Q: What does r2SCAN shifted to the HSE06 gap give for barium technetium oxide (Ba4Tc3O10) in I4/mmm?
A: The refractive index extrapolated to infinite wavelength is 2.43, the electronic part of the relative permittivity (εel) is 5.91, the index of refraction at 589 nm is 2.62, the optical birefringence (λ → ∞) is 0.047, the Δn(589 nm) is 0.087 and the Vd is 7.9.

Task: estimate the r2SCAN+rVV10 shifted to the HSE06 gap result for TlIn2GaSe4 in I222.
Answer: refractive index extrapolated to infinite wavelength 3.07, electronic part of the relative permittivity (εel) 9.41, index of refraction at 589 nm 3.70, optical birefringence (λ → ∞) 0.215, Δn(589 nm) 0.162 and direct optical absorption onset E_onset at 1 μm⁻¹ 1.86 eV

Q: What does r2SCAN shifted to the HSE06 gap+SOC give for Po3Rb3SeTa in R3m?
A: The refractive index extrapolated to infinite wavelength is 2.40, the electronic part of the relative permittivity (εel) is 5.75, the index of refraction at 589 nm is 2.76, the optical birefringence (λ → ∞) is 0.181, the Δn(589 nm) is 0.265 and the direct optical absorption onset E_onset at 1 μm⁻¹ is 1.44 eV.

Q: What does r2SCAN shifted to the HSE06 gap give for TaRhSn in F-43m?
A: The refractive index extrapolated to infinite wavelength is 4.11, the electronic part of the relative permittivity (εel) is 16.9, the index of refraction at 589 nm is 5.44, the direct optical absorption onset E_onset at 1 μm⁻¹ is 2.09 eV, the computed blueshift of the absorption onset from the bandgap is 0.47 eV and the direct optical absorption onset E_onset at 10 μm⁻¹ is 2.35 eV.

Task: estimate the r2SCAN+rVV10 shifted to the HSE06 gap result for lithium strontium plutonium chloride (Li2SrPuCl8) in P2/m.
Answer: refractive index extrapolated to infinite wavelength 1.77, electronic part of the relative permittivity (εel) 3.14, index of refraction at 589 nm 1.84, optical birefringence (λ → ∞) 0.104, Δn(589 nm) 0.145 and direct optical absorption onset E_onset at 1 μm⁻¹ 2.53 eV

Task: estimate the r2SCAN+rVV10 shifted to the HSE06 gap result for Cu2K2SSe in Amm2.
Answer: refractive index extrapolated to infinite wavelength 2.09, electronic part of the relative permittivity (εel) 4.36, index of refraction at 589 nm 2.29, optical birefringence (λ → ∞) 0.523, Δn(589 nm) 0.871 and direct optical absorption onset E_onset at 1 μm⁻¹ 2.63 eV

Task: estimate the r2SCAN+U shifted to the HSE06 gap result for Ce2K5NaO24S6 in C2/m.
Answer: refractive index extrapolated to infinite wavelength 1.56, electronic part of the relative permittivity (εel) 2.42, index of refraction at 589 nm 1.57, optical birefringence (λ → ∞) 0.020, Δn(589 nm) 0.021 and Vd 94

Q: What does r2SCAN+rVV10 shifted to the HSE06 gap give for Tl3DyBi2Se6 in C2/m?
A: The refractive index extrapolated to infinite wavelength is 3.47, the electronic part of the relative permittivity (εel) is 12.0, the index of refraction at 589 nm is 4.55, the optical birefringence (λ → ∞) is 0.072, the Δn(589 nm) is 0.222 and the direct optical absorption onset E_onset at 1 μm⁻¹ is 1.87 eV.

Q: What does r2SCAN+rVV10 shifted to the HSE06 gap give for Sr4BiAsI2 in P2/m?
A: The refractive index extrapolated to infinite wavelength is 2.46, the electronic part of the relative permittivity (εel) is 6.03, the index of refraction at 589 nm is 2.93, the optical birefringence (λ → ∞) is 0.038, the Δn(589 nm) is 0.245 and the direct optical absorption onset E_onset at 1 μm⁻¹ is 1.83 eV.

Task: estimate the r2SCAN shifted to the HSE06 gap result for CsRbRe2O8 in R-3m.
Answer: refractive index extrapolated to infinite wavelength 1.77, electronic part of the relative permittivity (εel) 3.13, index of refraction at 589 nm 1.80, optical birefringence (λ → ∞) 0.008, Δn(589 nm) 0.009 and Vd 34

Task: estimate the r2SCAN shifted to the HSE06 gap result for potassium tantalum fluoride (KTaF6) in Fm-3m.
Answer: refractive index extrapolated to infinite wavelength 1.33, electronic part of the relative permittivity (εel) 1.78, index of refraction at 589 nm 1.34, Vd 70, direct optical absorption onset E_onset at 1 μm⁻¹ 9.24 eV and computed blueshift of the absorption onset from the bandgap 0.46 eV

Task: estimate the r2SCAN shifted to the HSE06 gap result for LiSrRhH6 in F-43m.
Answer: refractive index extrapolated to infinite wavelength 1.95, electronic part of the relative permittivity (εel) 3.82, index of refraction at 589 nm 2.01, Vd 27, direct optical absorption onset E_onset at 1 μm⁻¹ 4.94 eV and computed blueshift of the absorption onset from the bandgap 0.67 eV